PET-OMat-S (machine-learned potential) gives CuAg (#191) (lattice parameters set to CuIn values) (remark: without LO-TO splitting) a highest zone-center phonon frequency of 176 cm-1. PBEsol on HSE06 bands with spin–orbit coupling gives delta-TaNO a hole mobility at 300 K (in the basal plane) of 127.7 cm²/(V s), a hole mobility at 300 K (along c) of 59.96 cm²/(V s), a hole mobility at 300 K (in the strained plane, on average) of 127.7 cm²/(V s) and a hole mobility at 300 K (normal to the strained plane) of 59.96 cm²/(V s). DFT (PBEsol) gives Y2LaNi (#99) an elastic constant C13 of 36.06 GPa, an elastic constant C33 of 61.72 GPa, an elastic constant C44 of 12.61 GPa, a Drude plasma energy (mean over directions) of 3.418 eV, a Drude plasma energy (in the basal plane) of 3.669 eV and a Drude plasma energy (along c) of 2.850 eV. DFT (PBEsol) predicts that Cs2RbBr3 (#164) (remark: doubtful) has a hole mass (harmonic mean over directions) of 1.377 m_e. r2SCAN meta-GGA gives HfAg2 (#129) an elastic constant C44 of 62.72 GPa, a Poisson's ratio (Hill average) of 0.339, a longitudinal speed of sound in a polycrystal of 3.764 km/s, a transverse speed of sound in a polycrystal of 1.857 km/s and an elastic Debye temperature of 233.1 K. HLE16 predicts that LiZrPtTl (F-43m) has a calculated smallest direct gap of 0.848 eV. r2SCAN meta-GGA gives CaYPt2 (#123) (ε_[001] = +0.75%, uniaxial) a lowest optical phonon at the zone centre (negative if imaginary) of 70.72 cm⁻¹. HSE06 hybrid DFT gives Sr3Se2Te (P-3m1) (on the lattice of Ba3Se2Te) a calculated smallest direct gap of 2.696 eV. PET-OMat-S (machine-learned potential) gives kotulskite (PdTe) (P63/mmc) (-1.2% uniaxial strain along [1-100]) (remark: without LO-TO splitting) a highest zone-center phonon frequency of 165 cm-1. r²SCAN+D3(BJ) gives Pt3Cu2 (#166) (under 16 GPa) a calculated band gap of 0.00 eV. HSE06 hybrid DFT predicts that LaPd2Si (#166) has a lowest optical phonon at the zone centre (negative if imaginary) of 80.54 cm⁻¹. optB88-vdW gives Hf3NbAl2C2 (#156) a volume of 16.2 Å³/atom. DFT-LDA predicts that SrRh3Ga2 (#191) has a calculated band gap of 0.00 eV. PET-OMAD-S (machine-learned potential) predicts that Ge8SiC (#44) (-3.6% (001) biaxial strain) has a lowest optical phonon at the zone centre (negative if imaginary) of 52.90 cm⁻¹. TASK gives Ga2BiSbSe8 (#65) a density of states within about 0.4 eV of the Fermi level of 0.608 states/eV per atom. GAM gives Ba2LaTaSe6 (#148) a volume of 32.3 Å³/atom. r2SCAN meta-GGA predicts that Ga2Se2Te (#109) (ε_[001] = -3%, uniaxial) (remark: without LO-TO splitting) has a highest zone-center phonon frequency of 287 cm-1. DFT (PBEsol) gives HfZrMn4 (#216) (ε_[110] = -0.5%, uniaxial) a density of 9.886 g/cm³, a mean distance to the nearest neighbour of 2.573 Å, a shortest distance from Zr to its first shell of neighbours of 2.854 Å, a longest distance from Zr to its first shell of neighbours of 2.993 Å and a mean transverse strain of 0.191 %. HSE06 hybrid DFT gives SnVAsO6 (#149) (remark: not the ground state) an elastic constant C44 of 129.7 GPa, a largest spin moment on one atom of 1.612 μB, a Poisson's ratio (Hill average) of 0.284, a longitudinal speed of sound in a polycrystal of 7.844 km/s, a transverse speed of sound in a polycrystal of 4.308 km/s and an elastic Debye temperature of 657.4 K. DFT (PBEsol) gives Cs2Rb2BeP2 (#166) (remark: doubtful) a static dielectric constant of 9.2. HSE06 hybrid DFT gives Fr2CsAuF6 (#225) (remark: doubtful: the run may have ended in a false, metastable or unconverged electronic or spin state) a lowest optical phonon at the zone centre (negative if imaginary) of -2238 cm⁻¹. vdW-DF2 predicts that Ba2VO4 (I4/mmm) (+3% biaxial strain in the (100) plane) has a density of states within about 0.2 eV of the Fermi level of 0.471 states/eV per atom, a spin polarisation near the Fermi level of 96.17 % and a largest spin moment on one atom of 0.916 μB. DFT (PBEsol) predicts that PbHg4Se5 (#44) has a volume of 30.6 Å³/atom. PBEsol+D3 predicts that Cs4Cu4Te3Se (#8) (ε_[100] = -1.5%, uniaxial) has an energy relative to the unstrained cell of 0.557 meV/atom and a uniaxial stress, positive in tension of -0.312 GPa. r²SCAN+SOC gives MnPd3 (#221) (lattice parameters set to MnNi3 values) a net magnetic moment of 1.11 μB/atom. DFT (PBEsol) predicts that YAgCuIn (#44) has a volume of 19.0 Å³/atom. DFT (PBEsol) gives Rh2PtCu2Al3 (#35) (remark: without LO-TO splitting) a highest zone-center phonon frequency of 396 cm-1. MACE-MPA-0 (machine-learned potential) gives SrNi2Si2N (#139) (ε_[100] = +3%, uniaxial) a lowest optical phonon at the zone centre (negative if imaginary) of 105.0 cm⁻¹. PBEsol+SOC predicts that Na4RaP2 (#166) has a calculated band gap of 0.62 eV. DFT (PBEsol) predicts that ZrTiPdIn (P4mm) has a volume of 18.1 Å³/atom. RPA@r²SCAN predicts that Te4AsP3Se2 (#8) has a formation energy of 0.10 eV/atom. Measurements on Fe3Pt (Pm-3m) find a saturation moment per atom of 2.2 μB (Cu3Au (L1_2) type, ordered, extrapolated to 0 K, magnetization). r2SCAN meta-GGA gives L12-ordered Fe3Pt a net magnetic moment of 2.34 μB/atom.